[HSEsol+SOC] SrPtIn (Pnma): theoretical band gap = 0.00 eV
[MACE-MPA-0 (machine-learned potential)] Ti5Ru6Al (Immm): bulk modulus = 239 GPa
[r2SCAN meta-GGA] YTiPt2 (P4/mmm), on the lattice of YHfPt2: density of states within about 0.2 eV of the Fermi level = 0.694 states/eV per atom, mean Fermi velocity = 4.151 10⁵ m/s, shear modulus (Hill average) = 27.76 GPa, Young's modulus (Hill average) = 76.50 GPa, elastic constant C11 = 134.4 GPa, elastic constant C12 = 79.45 GPa
[GGA-PBEsol] Cr3GaC2 (P63/mmc): lowest optical phonon at the zone centre (negative if imaginary) = 66.82 cm⁻¹
[PET-OMat-S (machine-learned potential)] PtFe2CoNi (P4mm): elastic constant C44 = 103.4 GPa, Poisson's ratio (Hill average) = 0.349, longitudinal speed of sound in a polycrystal = 4.812 km/s, transverse speed of sound in a polycrystal = 2.320 km/s, elastic Debye temperature = 336.2 K
[r2SCAN meta-GGA] In4GaN4As (I-4m2): lattice constant a = 3.603 Å, lattice constant c = 25.82 Å, density = 6.539 g/cm³, mean distance to the nearest neighbour = 2.173 Å
[GFN1-xTB (tight binding)] 3R-NbS2 (remark: doubtful: it relaxed to a cell whose proportions differ from the given one's by over 8%): density of states within about 0.2 eV of the Fermi level = 1.407 states/eV per atom, mean Fermi velocity = 1.154 10⁵ m/s
[HSE06 hybrid DFT] RbLi2YCl6 (R-3) (remark: doubtful): mean electron mass = 1.87 m_e
[GGA-PBEsol] Hf3Ge2 (P4/mbm): volume = 18.3 Å³/atom
[evGW0@r2SCAN] KZnInCl6 (P312): theoretical smallest direct gap = 6.904 eV
[DFT-LDA] tetragonal CaTiO3 perovskite (remark: doubtful): hole mass (harmonic mean over directions) = 1.940 m_e
[PET-MAD-S 1.6 (machine-learned potential)] Zr2TiMoN4 (P2/m): volume = 10.9 Å³/atom
[optB86b-vdW] ZrAuIn (P42/mmc): density of states within about 0.4 eV of the Fermi level = 0.743 states/eV per atom
[GGA-PBEsol] PtCo3Al4 (P4/mmm), -0.75% uniaxial strain along [110]: volume = 12.0 Å³/atom
[rMS-RPBEl] K2SI3Br3 (Fmm2), +2.4% biaxial strain in the (001) plane, other dimensions held (remark: doubtful): hole mass (harmonic mean over directions) = 0.955 m_e
[GW (G0W0 from PBEsol)] α-AlF3: theoretical band gap = 12.48 eV; vs observed: band gap 11.0 eV (approximate value)
[r2SCAN meta-GGA] C3Si7 (Cm), +2.4% biaxial strain in the (001) plane: volume = 14.1 Å³/atom
[rev-vdW-DF2] V2Sn3S6Se4 (P3m1): volume = 22.1 Å³/atom
[r2SCAN+rVV10] HfZr2S3Se3 (Cm), +0.8% biaxial strain in the (001) plane: theoretical band gap = 1.00 eV
[HSEsol] Zr2C (P-3m1), on the lattice of Ti2C: theoretical band gap = 0.00 eV
[r2SCAN+D3(BJ)] Hf4ZrS9Se (P3m1): theoretical smallest direct gap = 1.355 eV
[DFT-LDA] CuRuBr6 (C2/m): density of states within about 0.2 eV of the Fermi level = 0.994 states/eV per atom, spin polarisation near the Fermi level = -15.95 %, largest spin moment on one atom = 0.752 μB
[SCAN] CuMnO2 (P-1), +2% biaxial strain in the (001) plane: net moment = 0.00 μB/atom
[AM05] Sc5PdSi4 (P4/mmm) (remark: doubtful: it includes the strain energy of another functional's geometry): energy of formation = -0.60 eV/atom
[r2SCAN meta-GGA] CaIn2Pb (P4/mmm): energy of formation = -0.41 eV/atom
[rMS-RPBEl] AuCu2In2 (I4mm): density of states within about 0.2 eV of the Fermi level = 0.357 states/eV per atom
[PBEsol+SOC] CoPt2Pd (P4/mmm): density of states within about 0.2 eV of the Fermi level = 1.101 states/eV per atom, largest spin moment on one atom = 1.899 μB, largest orbital moment on one atom, in size = 0.056 μB
[r2SCAN+D3(BJ)] CH7P7S4 (Pc): energy of formation = 0.04 eV/atom
[HSE06+D3(BJ)] C4H5N3O2 (P1): lowest optical phonon at the zone centre (negative if imaginary) = 66.38 cm⁻¹
[GGA-PBEsol] rock-salt NaCl (Fm-3m): mean electron mass = 0.39 m_e
[GGA-PBEsol] Ca2Fe2N3 (C2/m): density of states within about 0.2 eV of the Fermi level = 0.600 states/eV per atom
[HSE06+D3] delta-GaSe, +2.4% shear strain between [11-20] and [0001]: mean distance to the nearest neighbour = 2.453 Å, shortest distance from Se to its first shell of neighbours = 2.457 Å, longest distance from Se to its first shell of neighbours = 2.459 Å